{"compound": "Al2AsN", "space_group": "Cm", "method": "LDA", "mean density of states in a window of roughly ±0.2 eV centred on EF [states/eV per atom]": 0.039}
{"compound": "delta1-MoN", "method": "GGA-PBEsol", "mean density of states in a window of roughly ±0.2 eV centred on EF [states/eV per atom]": 0.531, "average electron speed at the Fermi level [10⁵ m/s]": 6.425}
{"compound": "WC-type TaC", "system": "(11-20) slab, 7.6 Å thick layer", "method": "GGA-PBEsol", "remark": "doubtful", "mean density of states in a window of roughly ±0.2 eV centred on EF [states/eV per atom]": 0.366}
{"compound": "AlB2-type NbB2", "system": "(11-20) slab, 10.8 Å thick layer", "method": "WC", "remark": "doubtful", "mean density of states in a window of roughly ±0.2 eV centred on EF [states/eV per atom]": 0.331}
{"compound": "HfTaTe4", "space_group": "P2/m", "system": "sheet, 3 layers", "method": "r²SCAN+rVV10", "mean density of states in a window of roughly ±0.2 eV centred on EF [states/eV per atom]": 0.485}
{"compound": "ZrHfCN", "space_group": "R3m, No. 160", "system": "(11-20) slab, 8.1 Å thick layer", "method": "GGA-PBE", "mean density of states in a window of roughly ±0.2 eV centred on EF [states/eV per atom]": 0.255}
{"compound": "Si5C2Ge3", "space_group": "I-4m2, No. 119", "system": "(100) slab, 7.1 Å thick layer", "method": "r²SCAN", "mean density of states in a window of roughly ±0.2 eV centred on EF [states/eV per atom]": 0.202}
{"compound": "In", "space_group": "Im-3m", "system": "(110) surface, 13.1 Å film", "method": "PW91", "remark": "doubtful", "mean density of states in a window of roughly ±0.2 eV centred on EF [states/eV per atom]": 0.538}
{"compound": "rocksalt HfN", "system": "(001) slab, 9.1 Å thick layer", "method": "WC", "mean density of states in a window of roughly ±0.2 eV centred on EF [states/eV per atom]": 0.449}
{"compound": "NbTa", "space_group": "Cmme, No. 67", "method": "PW91", "mean density of states in a window of roughly ±0.2 eV centred on EF [states/eV per atom]": 1.448, "average electron speed at the Fermi level [10⁵ m/s]": 4.423}
{"compound": "PtIr3", "space_group": "P63/mmc, No. 194", "method": "GGA-PBEsol", "mean density of states in a window of roughly ±0.2 eV centred on EF [states/eV per atom]": 1.528}
{"compound": "Al2RhCo", "space_group": "P4/mmm, No. 123", "system": "(110) slab, 4.2 Å thick layer", "method": "optB88-vdW", "mean density of states in a window of roughly ±0.2 eV centred on EF [states/eV per atom]": 1.010, "spin polarization near EF [%]": -40.05, "largest on-site spin moment [Bohr magnetons]": 0.702}